* diamond cubic Si, vanadium interstitial, N↑ − N↓ equivalent to 3 μB at q = +2 and 4 μB at q = +1: HISS (remark: this level is far from its measurements; such values missed their lab check) lattice relaxation energy in charge state +2, starting from the relaxed structure of charge state +1 0.02 eV, HR factor, q = +2, starting at the q = +1 geometry 0.54, effective phonon energy ħΩ in charge state +2, along the +2/+1 configuration coordinate 32 meV, lattice relaxation energy in charge state +1, starting from the relaxed structure of charge state +2 0.02 eV, HR factor, q = +1, starting at the q = +2 geometry 0.54, effective phonon energy ħΩ in charge state +1, along the +2/+1 configuration coordinate 32 meV
* gas-phase ion-pair formation e⁻ + GaEtCl2 → GaCl2⁻ + C2H5⁺ + e⁻: B2GP-PLYP-D3(BJ)//ωB97X-D3(BJ) (remark: not checked against measurements) Eth (thermochemical, 0 K) 8.07 eV
* gas-phase reaction In(OMe)3 + H2O → In(OH)(OMe)2 + MeOH: transition-state theory on ωB97M-V//PBE0-D3(BJ) (remark: not checked against measurements; the saddle lies below the separated products; the reactants first form a complex; the barrier from the reactants' complex may be much higher) log10 of the pseudo-first-order rate coefficient (s⁻¹) at 400 °C under 100 Pa of the co-reactant 6.6
* low-density a-InGaZnO4 (ρ = 5.53 g/cm³), 13 O atoms (those within 4 Å of the defect) at an O vacancy holding one H (charge -1; as H on metal; the missing O was bonded to 3 In and 1 Ga; nearest metals Ga at 2.0 Å, In at 2.2 Å, In at 2.3 Å, In at 2.7 Å and In at 3.0 Å): r2SCAN meta-GGA (remark: not checked against measurements; a learned potential made the glass; metals trap two of the electrons, and in HSE06 such forms are almost never as stable as charge +1; without the cell's charged background, about 0.2 eV higher per unit of positive charge) initial-state contribution to the mean oxygen 1s binding-energy shift from the same atoms in the absence of the defect 0.07 eV
* gas-phase reaction FeF → Fe + F: a collision-limit estimate on ωB97M-V//PBE0-D3(BJ) (remark: not checked against measurements; a ground state's spin is unsure) maximum possible log10 k∞ at 200 °C, k∞ in s⁻¹ -33.2, maximum possible log10 k∞ at 300 °C, k∞ in s⁻¹ -24.7, maximum possible log10 k∞ at 400 °C, k∞ in s⁻¹ -18.8
* 16-formula-unit rutile TiO2 cell containing 1 Be in place of Ti and 1 more in interstitial positions, lowest-energy config. found, stress = 0, SG C2/m, ideal rutile axes a ≤ b: DFT-LDA (remark: not checked against measurements; the rutile cell is partly reconstructed; the rutile cell can't hold a distortion that may lower it) a-axis length 4.523 Å, b 4.625 Å, unit-cell dimension c 2.901 Å, volume per f.u. 30.34 Å3, largest departure of a unit-cell angle from 90° 0.1 °
* amorphous In-Ga-Zn-O (In:Ga:Zn = 3:1:2), O atom (bonded to 4 In; 3.24 Å from the defect) at an O vacancy holding two H (charge 0; as two H on metals; the missing O was bonded to 2 In, 1 Ga and 1 Zn; nearest metals In at 2.1 Å, In at 2.1 Å, Ga at 2.3 Å, Zn at 2.8 Å and Ga at 3.3 Å): r2SCAN meta-GGA (remark: not checked against measurements; a learned potential made the glass; includes a lasting rearrangement of the glass; with the core hole its sign may differ) initial-state O 1s core-level shift (CLS) from the mean O binding energy in the defect-free film 0.12 eV, initial-state O 1s core-level binding energy shift relative to the same atom in the defect-free structure 0.02 eV
* diffusion of O toward the bulk at the Al/Ir-terminated IrAl(110) surface, 9.8 oxygen adatoms per square nanometer (5 per cell), all left on the surface but the most weakly bound, which moves from its best surface site to its best buried site no deeper than 2.15 Å: RPBE on rescaled rev-vdW-DF2 geometries (remark: not checked against measurements; the saddle leads to a state with another adatom moved) overall ΔE‡ (no ZPE correction) 1.97 eV
* Al-substituted rutile TiO2 with interstitial hydrogen (8-f.u. supercell, 1 Al_Ti, 1 H_i), coherent (110) epitaxy on RuO2, most stable of the configurations tested, P1, ideal rutile setting with a ≤ b, single-domain state at 0 K, strain held fixed: DFT (PBEsol) (remark: the same calculation in r2SCAN+rVV10 missed its lab check; seems to include a switch that may be irreversible; the cell is polar, so this may be a frozen ferroelectric's response; undoped rutile TiO2 comes out much too soft) relative permittivity normal to the film between −1 and +1 MV/cm 156, out-of-plane ΔP at 1 MV/cm (stiffer polarity) 9.85 μC/cm2, stored energy density U (E = 1 MV/cm, out of plane, stiffer polarity) 4.72 J/cm³
* silanol-terminated SiO2 (α-cristobalite, (101) face) with 4.9 single ≡Si–OH sites per nm², O atom (in C2H8AlHfO3; bonded to H, Al and Hf) of the adsorbed product of the step Hf-O-H* + AlMe3 → Hf-O-AlMe2* + CH4 (earlier: HfCl4 binds at O-H and loses Cl as HCl, then H2O replaces the grafted group's Cl with OH, releasing HCl (three times)), surface concentration Γ = 0.61 nm⁻²: HSE06 ΔSCF on r²SCAN+rVV10 geometries (remark: its lab check passed, but had no case like this; the product may have lower forms) BE(O 1s) relative to E_vac of the surface prior to adsorption (single-line experimental calibration) 538.80 eV, O 1s core-level shift with respect to the substrate line 0.85 eV
* the reaction CH3CO* → CH3C* + O* on Co(0001): RPBE//rev-vdW-DF2 activation energy from the adsorbed reactant 0.75 eV
* removal of one neutral fluorine atom from gaseous GaF2I⁻ to leave GaFI⁻: ωB97M-V//ωB97X-D3(BJ) (remark: not checked against measurements) dissociation energy (T = 0 K) 3.87 eV
* trigonal Te, Ti interstitial (Ti_i): r²SCAN+rVV10 with HSE06 band edges (remark: an unsure finite-size correction; a lower state may be missing; spin-orbit coupling matters here, and is left out; less sure for a partly filled d or f shell; a charge may not be stable; this method missed its lab check) (2+/3+) defect level above the top of the valence band 0.05 eV, (2+/3+) defect level below the bottom of the conduction band 0.57 eV, (+/2+) defect level above the top of the valence band 0.28 eV, (+/2+) defect level below the bottom of the conduction band 0.33 eV
* V_C near the interface of SiO2 on the polar faces of 4H-SiC, 0.6 Å from interface 2 toward the 4H-SiC bulk, C face (000-1) of 4H-SiC in contact with SiO2, Si-coordinated site, CN = 4: HISS (remark: one site in one model; the defect moves or rebonds away from this site; the same calculation in HSE06 missed its lab check) effective correlation energy U_eff at charge state +1 0.68 eV, effective correlation energy U_eff at charge state 0 0.99 eV
* gas-phase dissociative electron attachment e⁻ + SiMeCl2 → SiCl2 + CH3⁻: PBE0-D3(BJ)//ωB97X-D3(BJ) (remark: not checked against measurements) Eth (thermochemical, 0 K) 2.24 eV
* GaN (wurtzite), Ca content 16.7% and Ti content 16.7% of cation sites, (0001) film, 0% biaxial strain, one Ga32Ca8Ti8N48 SQS: r2SCAN meta-GGA (remark: the same calculation in r2SCAN+rVV10 missed its lab check) ordinary component of the high-frequency dielectric tensor, E ⊥ c 6.01, ε∞,∥ 6.14
* hydroxylated monoclinic HfO2(-111), with 2.3 terminal OH and 2.3 bridging OH per nm², reaction O-H* + O-HfBr3* → (O)2HfBr2* + HBr (later ligand exchange; following O-H* + HfBr4 → O-HfBr3* + HBr; the grafted Hf is bonded to two O and one OH of the surface), 1.31 nm² cell: HSE06-D3(BJ)//r²SCAN+rVV10 (remark: not checked against measurements) reaction energy to infinitely separated products (best site among those sampled) 1.99 eV
* the reaction CH3CH2C(C)O* → CH3CHC(C)O* + H* on Mo(321): harmonic transition-state theory on optB88-vdW//rev-vdW-DF2 (remark: the same calculation in rev-vdW-DF2 missed its lab check on barriers) log10 kf(200 °C) in s⁻¹ 8.0, log10 kf(300 °C) in s⁻¹ 8.8, log10 kf(400 °C) in s⁻¹ 9.5, log10 of the reverse rate coefficient in s⁻¹ per surface site at 300 °C, for unit coverages of the reacting species 6.5
* amorphous Ga-Zn-O with Ga:Zn = 1:1, Zn atom (bonded to 4 O at 1.85 to 2.04 Å), quenched, defect-free, sample ID 1: r2SCAN meta-GGA (remark: such values missed their lab check; a learned potential made the glass) C_Q(⁶⁷Zn) -20.3 MHz, ηQ 0.41
* amorphous Al2O3 surface bearing 7.2 OH groups per nm², reaction O-H* + Mo(NtBu)2(NMe2)2 → O-Mo(NtBu)2(NMe2)* + HNMe2 (Mo(NtBu)2(NMe2)2 = bis(tert-butylimido)bis(dimethylamido)molybdenum) at a full inhibitor layer of ethanol (bound by EtOH + OH* → C2H5O* + H2O; 5.4 per nm²), surface cell area 1.11 nm²: HSE06-D3(BJ)//r²SCAN+rVV10 (remark: not checked against measurements; a surface atom is drawn up, over an unknown barrier; an unconfirmed saddle; crowded by its periodic images; one patch of a glass that a learned potential made; the slab has a lower form) reaction barrier from the adsorbed state 2.92 eV
* clean Ru(0001), reaction Ru(tmm)(CO)3 → Ru(tmm)(CO)2* + CO* (Ru(tmm)(CO)3 = tricarbonyl(trimethylenemethane)ruthenium) at a full inhibitor layer of benzotriazole (bound by benzotriazole → C6H5N3*; 1.9 per nm²), less one molecule per cell,, surface cell area 1.57 nm²: rev-vdW-DF2//r²SCAN+rVV10 (remark: not checked against measurements) transition-state energy relative to the separated reactants -3.15 eV, change in transition-state energy on inhibition, inhibited minus uninhibited, most favourable site on each surface 0.19 eV, reaction energy with the products still adsorbed, referenced to the separated reactants -3.35 eV
* amorphous In-Ga-Zn-O (In:Ga:Zn = 1:2:1), Zn atom (bonded to 4 O; to 5 O without the defect; 2.59 Å from the defect) at an O vacancy holding one H (charge +1; as H on metal; the missing O was bonded to 1 In, 2 Ga and 1 Zn; nearest metals Ga at 1.8 Å, In at 2.0 Å, Ga at 2.5 Å, Zn at 2.6 Å and Ga at 3.7 Å): r2SCAN meta-GGA (remark: not checked against measurements; a learned potential made the glass; without the cell's charged background, about 0.2 eV higher per unit of positive charge; with the core hole its sign may differ) initial-state Zn 1s core-level shift (CLS) from the mean Zn binding energy in the defect-free film 0.51 eV, initial-state Zn 1s core-level binding energy shift relative to the same atom in the defect-free structure 0.22 eV
* amorphous In-Ga-Zn-O (In:Ga:Zn = 1:3:2), O atom (neighbours Ga at 1.85 Å (which has 4 O), Ga at 1.85 Å (4 O), Zn at 2.06 Å (4 O)), defect-free quenched configuration #4, spectral broadening 1 eV, measured ZnO peak used as the energy calibration standard: r²SCAN with a full core hole (remark: not checked against measurements; a learned potential made the glass) oxygen K-edge photoabsorption cross section at peak 1 of 3 1.12 Mb, peak absorption cross section at the oxygen K edge (2nd peak out of 3) 1.05 Mb, O K-edge XAS peak height (absolute cross section, 3rd of 3 peaks) 0.39 Mb
* rutile TiO2 codoped with 1 Al_Ti and 1 Ta_Ti per 8 f.u., lowest-energy arrangement considered, (101) film with in-plane lattice parameters fixed to those of MoO2, SG P1, axes as in ideal rutile: DFT (PBEsol) (remark: the same calculation in r2SCAN+rVV10 missed its lab check; for one orientation of the dopants; r2SCAN+rVV10 missed a lab check of how strain shifts anatase's soft mode; undoped rutile TiO2 comes out much too soft) soft-mode frequency (E ∥ a) 39 1/cm, polar soft-mode frequency ωSM along b 39 1/cm, soft-mode frequency (E ∥ c) 116 1/cm, relative weight of the soft mode in the phonon part of the permittivity (E ∥ a) 0.51, fraction of the b-axis ionic permittivity due to the soft mode 0.25, relative contribution of the soft mode to the lattice dielectric constant along c 0.17